Al4Cu3Ir4Mo [C2, no. 5], (100) face, 8.1 Å slab
functional: r2SCAN
average nearest-neighbor distance: 2.513 Å
film thickness measured between the outermost atomic centers: 6.888 Å
minimum atomic pair distance r_min: 2.464 Å

Ag2AuSiSe4 [I-42m, no. 121], (100) face, 11.5 Å slab
functional: r2SCAN
average nearest-neighbor distance: 2.380 Å
film thickness measured between the outermost atomic centers: 11.69 Å
minimum atomic pair distance r_min: 2.220 Å

Cr [Pm-3n], (111) surface, 6.8 Å film
functional: r2SCAN
remark: doubtful
average nearest-neighbor distance: 2.284 Å
minimum atomic pair distance r_min: 2.234 Å

NiRuWSi3 [R3m, no. 160], (11-20) face, 7.8 Å slab
functional: r2SCAN
average nearest-neighbor distance: 2.325 Å
film thickness measured between the outermost atomic centers: 6.207 Å
minimum atomic pair distance r_min: 2.183 Å

IrLaSb [P-62m, no. 189], (10-10) face, 12.9 Å slab
functional: PBEsol
average nearest-neighbor distance: 2.818 Å
film thickness measured between the outermost atomic centers: 11.59 Å
minimum atomic pair distance r_min: 2.636 Å

AlHf4P [I422, no. 97], (100) face, 9.8 Å slab
functional: r2SCAN
average nearest-neighbor distance: 2.678 Å
film thickness measured between the outermost atomic centers: 8.226 Å
minimum atomic pair distance r_min: 2.591 Å

RbBrF6 [R-3m, no. 166], (11-20) face, 11.7 Å slab
functional: HSE06
average nearest-neighbor distance: 1.997 Å
film thickness measured between the outermost atomic centers: 10.61 Å
minimum atomic pair distance r_min: 1.818 Å

Al3MnZr3Si2 [P-62m, no. 189], (10-10) face, 5.7 Å slab
functional: r2SCAN
average nearest-neighbor distance: 2.547 Å
film thickness measured between the outermost atomic centers: 4.327 Å
minimum atomic pair distance r_min: 2.495 Å

TaFr2OCl5 [I4mm, no. 107], (100) face, 7.1 Å slab
functional: HSE06
average nearest-neighbor distance: 2.497 Å
film thickness measured between the outermost atomic centers: 6.617 Å
minimum atomic pair distance r_min: 1.731 Å

Sc5Se4S [Immm], (010) surface, 8.0 Å film
functional: r2SCAN
average nearest-neighbor distance: 2.606 Å
film thickness measured between the outermost atomic centers: 5.857 Å
minimum atomic pair distance r_min: 2.420 Å

SnTiS2Se2 [Imm2, no. 44], (110) face, 15.3 Å slab
functional: r2SCAN
average nearest-neighbor distance: 2.462 Å
film thickness measured between the outermost atomic centers: 13.75 Å
minimum atomic pair distance r_min: 2.272 Å

TiLiCsF6 [P312, no. 149], (11-20) face, 5.3 Å slab
functional: HSE06
average nearest-neighbor distance: 1.970 Å
film thickness measured between the outermost atomic centers: 6.153 Å
minimum atomic pair distance r_min: 1.772 Å

AlB5N6 [C2, no. 5], (100) face, 4.0 Å slab
functional: HSE06
average nearest-neighbor distance: 1.514 Å
film thickness measured between the outermost atomic centers: 2.902 Å
minimum atomic pair distance r_min: 1.475 Å

MnFe2Ni3 [Amm2], (110) surface, 7.4 Å film
functional: PBEsol
average nearest-neighbor distance: 2.381 Å
film thickness measured between the outermost atomic centers: 6.182 Å
minimum atomic pair distance r_min: 2.298 Å

Fe4ZnGa [C2/m], (100) surface, 10.5 Å film
functional: PBEsol
average nearest-neighbor distance: 2.379 Å
film thickness measured between the outermost atomic centers: 8.935 Å
minimum atomic pair distance r_min: 2.296 Å

GaIn4PSb4 [Cm, no. 8], (010) face, 6.7 Å slab
functional: r2SCAN
average nearest-neighbor distance: 2.652 Å
film thickness measured between the outermost atomic centers: 5.185 Å
minimum atomic pair distance r_min: 2.524 Å

GaV2Ti2S8 [Imm2, no. 44], (110) face, 4.8 Å slab
functional: r2SCAN
average nearest-neighbor distance: 2.283 Å
film thickness measured between the outermost atomic centers: 2.805 Å
minimum atomic pair distance r_min: 2.239 Å

AuNi [P4/nmm, no. 129], (001) face, 13.9 Å slab
functional: r2SCAN
average nearest-neighbor distance: 2.530 Å
film thickness measured between the outermost atomic centers: 11.89 Å
minimum atomic pair distance r_min: 2.400 Å

Ag2Au3 [I4/mmm, no. 139], (110) face, 4.0 Å slab
functional: r2SCAN
average nearest-neighbor distance: 2.861 Å
film thickness measured between the outermost atomic centers: 2.049 Å
minimum atomic pair distance r_min: 2.836 Å

NbTe3 [Cmcm], sheet, 1 layer
functional: r2SCAN+D3(BJ)
average nearest-neighbor distance: 2.838 Å
height difference Δz between the highest and lowest atoms: 4.464 Å
cell length a: 3.661 Å
lattice parameter b: 8.626 Å

NiAs-type CoS, (10-10) face, 5.7 Å slab
functional: r2SCAN
average nearest-neighbor distance: 2.237 Å
film thickness measured between the outermost atomic centers: 4.594 Å
minimum atomic pair distance r_min: 2.209 Å

VHf4C5, (001)-oriented film, ~11 Å thick ({100} of the parent cubic lattice), outermost C replaced by Ge
functional: PBEsol
average nearest-neighbor distance: 2.274 Å
height difference Δz between the highest and lowest atoms: 11.88 Å
minimum distance d_min from a substitution site to any atom in the rest of the slab: 2.750 Å

Co2Cr [Cmcm, no. 63], (001) face, 9.8 Å slab
functional: r2SCAN
remark: doubtful
average nearest-neighbor distance: 2.411 Å
film thickness measured between the outermost atomic centers: 8.211 Å
minimum atomic pair distance r_min: 2.393 Å

Sn6AuNi [C2/m, no. 12], (110) face, 9.9 Å slab
functional: r2SCAN
average nearest-neighbor distance: 2.592 Å
film thickness measured between the outermost atomic centers: 9.281 Å
minimum atomic pair distance r_min: 2.489 Å

AlRbS2 [Ama2, no. 40], (110) face, 7.8 Å slab
functional: r2SCAN
average nearest-neighbor distance: 2.434 Å
film thickness measured between the outermost atomic centers: 7.053 Å
minimum atomic pair distance r_min: 2.071 Å

Co2Sc2Si [C2/c, no. 15], (100) face, 12.7 Å slab
functional: r2SCAN
average nearest-neighbor distance: 2.395 Å
film thickness measured between the outermost atomic centers: 11.10 Å
minimum atomic pair distance r_min: 2.236 Å

AgLaCs2I6, (10-10)-oriented film, ~7 Å thick, outermost I replaced by Br
functional: PBEsol
average nearest-neighbor distance: 3.121 Å
height difference Δz between the highest and lowest atoms: 4.410 Å
minimum distance d_min from a substitution site to any atom in the rest of the slab: 2.764 Å

MoTa5 [C2/m, no. 12], (100) face, 4.9 Å slab
functional: r2SCAN
average nearest-neighbor distance: 2.689 Å
film thickness measured between the outermost atomic centers: 2.822 Å
minimum atomic pair distance r_min: 2.678 Å

Zr4RhGa [I422], (100) surface, 16.6 Å film
functional: r2SCAN
average nearest-neighbor distance: 2.728 Å
film thickness measured between the outermost atomic centers: 14.86 Å
minimum atomic pair distance r_min: 2.546 Å

Cs2TcBr6 [Fm-3m], (110) surface, 7.4 Å film
functional: r2SCAN
average nearest-neighbor distance: 2.769 Å
film thickness measured between the outermost atomic centers: 7.134 Å
minimum atomic pair distance r_min: 2.487 Å

Ag2CuInSe4 [I-42m], (100) surface, 7.1 Å film
functional: r2SCAN
average nearest-neighbor distance: 2.445 Å
film thickness measured between the outermost atomic centers: 6.222 Å
minimum atomic pair distance r_min: 2.364 Å

Zn3AuPt2Y3 [P-62m, no. 189], (10-10) face, 6.3 Å slab
functional: r2SCAN
average nearest-neighbor distance: 2.706 Å
film thickness measured between the outermost atomic centers: 4.830 Å
minimum atomic pair distance r_min: 2.634 Å